Calculated properties

Crystal; Space group; Case; Theory; Remark; Result
dissociation of adsorbed HCl into Cl* and H* on Rh(111) at a Cl precoverage of 4.0 nm⁻²; -; surface cell area 1.01 nm²; rev-vdW-DF2; "this method missed its lab check on clean surfaces' barriers; the saddle is mainly another motion than the bond's breaking; the clean surface's value is doubtful"; transition-state energy relative to that on the clean surface, both referenced to the gas phase 0.03 eV
Al7BN8; Cm; gallium-on-aluminum substitution, ordered alloy, Wyckoff 4b, NN: 4 N, d_avg = 1.90 Å, growth limit of lowest defect formation energy, Δμ(Ga) = 0 eV, Δμ(Al) = -1.96 eV vs. elements; r²SCAN with HSE06 band edges; "the host itself is unstable; the chemical potentials are unsure; the defect may not keep this charge in a larger cell; an unsure finite-size correction; not checked against measurements"; charge-state +3 formation energy (EF at the VB maximum) -1.30 eV
the aqueous cleavage of the Si-O bond of SiF3-OSi(OH)3 (a cluster model of SiO2) by OH⁻ with N(CH3)4⁺; -; 3 further explicit waters, etchant at 1 mol/L, its parts already together, associative path; PBE0-D3(BJ)/SMD//B3LYP-D4; "this method missed its lab check; the change with temperature is unreliable"; log10 of the pseudo-first-order Eyring rate constant per bond in s⁻¹ at 80 °C and 1 mol/L preassociated etchant 2.5
uncovered (111) face of iridium; -; "O atom (bonded to C, and to Ir of the surface; accepting an H bond from O) of intact adsorbed hexafluoroacetylacetone (enol), areal coverage of 0.98 per square nanometer"; r²SCAN ΔSCF on r²SCAN+rVV10 geometries; not checked against measurements; "core-level O 1s binding-energy shift (relative to O bonded to C in gaseous Hhfac, after adding the adsorbate-free surface's work function) -2.96 eV; initial-state part of the O 1s shift (relative to O bonded to C in gaseous Hhfac, after adding the adsorbate-free surface's work function) 0.14 eV; final-state (screening) part of the O 1s shift (relative to O bonded to C in gaseous Hhfac, after adding the adsorbate-free surface's work function) -3.10 eV"
amorphous carbon-doped silicon oxide (SiCOH) with a methyl/Si molar ratio of two thirds (represented by Si27C18O45H54); -; one H2O molecule, at the bottleneck in one periodic cell, closest contact 2.08 Å between H of the gas and H of the glass, opening centred 2 Å from the nearest atom of the undisturbed structure; r²SCAN+rVV10; "the glass is a bond-switching model; a lower path may be missing"; "hop length d over the migration barrier 4.7 Å; largest net atomic displacement in the glass network on barrier crossing 0.6 Å; ETS − E(shallower site) for that single hop at coarser settings 0.32 eV; Em of that single hop from its lower-energy site (coarser settings) 0.50 eV"
amorphous InGaZnO4 quenched at 270 K/ps; -; "O atom (neighbours Ga at 1.91 Å (which has 4 O), Zn at 1.94 Å (3 O), Zn at 2.02 Å (3 O), Zn at 2.21 Å (6 O); 3.03 Å from the defect) at an O vacancy (charge 0; the missing O was bonded to 1 In, 1 Ga and 2 Zn; nearest metals Ga at 1.5 Å, In at 1.9 Å, Zn at 2.2 Å, Zn at 2.5 Å and In at 3.5 Å), broadening width 1 eV, energies corrected to reproduce the experimental peak in ZnO"; LAK with a full core hole on r²SCAN geometries; "not checked against measurements; a learned potential made the glass"; "cross section at the 1st of 3 maxima in the O K-edge NEXAFS spectrum 0.84 Mb; X-ray absorption cross-section σ at the 2nd of 3 O K-edge peaks 0.90 Mb; O K-edge absorption cross section at the 3rd of 3 peaks 1.21 Mb"
a-Al2O3 with an OH site density of 7.2 sites/nm²; -; "reaction O-H* + MoF6 → O-MoF5* + HF at a full inhibitor layer of ethanol (bound by EtOH + OH* → C2H5O* + H2O; 5.4 per nm²), less one molecule per cell,, 10 Pa gas pressure, 1.11 nm² cell"; transition-state theory on HSE06-D3(BJ)//r²SCAN+rVV10; "not checked against measurements; one patch of a glass that a learned potential made; the slab has a lower form; with estimated vibrations"; log k (base 10, k in s⁻¹) for the surface reaction from the adsorbed state at 400 °C 2.9
gas-phase reaction RhCp(cod) → Rh(cod) + Cp; -; cod: 1,5-cyclooctadiene; a collision-limit estimate on PBE0-D3(BJ); not checked against measurements; "log10 of an upper bound on the high-pressure rate constant in s⁻¹ at 200 °C -21.5; log10 of an upper bound on the high-pressure rate constant in s⁻¹ at 300 °C -14.2; log10 of an upper bound on the high-pressure rate constant in s⁻¹ at 400 °C -9.0"
gaseous ZnF(NH2); -; name: amidofluorozinc; ωB97X-D3(BJ); -; "distance between Zn and F 1.751 Å; distance between Zn and N 1.806 Å; F–Zn–N angle 176 deg"
Nb in place of one Si atom 6.1 Å below the Si-terminated CoSi2(111) surface; -; -; rev-vdW-DF2; -; "vertical position of Nb above the clean surface's outermost atoms -6.06 Å; Nb displacement from the ideal lattice site 0.03 Å; r(Nb–nearest Co) 2.37 Å; r(Nb–nearest Si) 2.73 Å; Bader charge of the niobium atom 1.12 e; greatest distance moved by a host atom 0.18 Å"
Cu(111)/wz-Al0.75Sc0.25N(0001)/Cu(111) heterostructure under short-circuit conditions; -; 8 cation planes thick, ordered alloy with zigzag chains of the rarer cation, fcc Cu strained to fit the film, abrupt single-domain model, at the interface that the polarization points toward; r²SCAN+rVV10; not checked against measurements; "interfacial Sc–Cu contact density (Sc in the film, Cu in the electrode) 19.5 per nm²; closest Sc(film)···Cu(electrode) contact 2.60 Å; ⟨d⟩ of Sc(film)–Cu(electrode) contacts 3.21 Å; interfacial Al–Cu contact density (Al in the film, Cu in the electrode) 16.7 per nm²; closest Al(film)···Cu(electrode) contact 2.64 Å; ⟨d⟩ of Al(film)–Cu(electrode) contacts 2.68 Å"
clean (110) facet of W; -; tricarbonyl(cycloheptatriene)molybdenum adsorbed, 1.13 nm² supercell; transition-state theory on r²SCAN+rVV10; the adsorbed molecule has a nearly broken bond; "Arrhenius activation energy of molecular desorption at 250 °C 6.70 eV; log10 of the attempt frequency for molecular desorption in s⁻¹ at 250 °C 21.5; log10 k_des (k_des in s⁻¹) for desorption of the intact molecule at 150 °C -58.3; log10 k_des (k_des in s⁻¹) for desorption of the intact molecule at 250 °C -43.1; log10 k_des (k_des in s⁻¹) for desorption of the intact molecule at 350 °C -32.7; log10 k_des (k_des in s⁻¹) for desorption of the intact molecule at 450 °C -25.3"